compound & symmetry & functional & theoretical band gap [eV] & measured \\
\hline
cubic sodium tantalum oxide & - & evGW0@r2SCAN & 4.10 & NaTaO3 (orthorhombic, Pnma): band gap = 4.1 eV (direct) \\
tetragonal AgZn$_{2}$AlTe$_{4}$ & No. 121 & DSH & 2.30 & - \\
cubic Pd$_{2}$MnGa & No. 225 & WC & 0.00 & - \\
orthorhombic LuSe$_{2}$ & No. 28 & HSE06 hybrid DFT & 0.53 & - \\
SnSc2Se2Te2 & P1 & HSE06 hybrid DFT & 0.62 & - \\
Ti3Ag3Ir2 & R-3m & HSE12s & 0.00 & - \\
WC-type vanadium monocarbide & - & GW (G0W0@PBEsol) & 0.00 & VC (NaCl type, Fm-3m): band gap = 0 eV (a metal, no gap) \\
trigonal PbZn$_{5}$Te$_{6}$ & No. 156 & HSE06@PBE & 1.16 & - \\
V5W3Pd4 & Imm2 & optB88-vdW & 0.00 & - \\
triclinic LiGaCl$_{3}$Br & No. 1 & HSE06 hybrid DFT & 5.74 & - \\
rhombohedral Sb$_{2}$Se$_{2}$Te & No. 160 & DFT-LDA & 0.43 & - \\
monoclinic In$_{5}$GaAl$_{2}$N$_{4}$As$_{4}$ & No. 6 & r2SCAN meta-GGA & 0.00 & - \\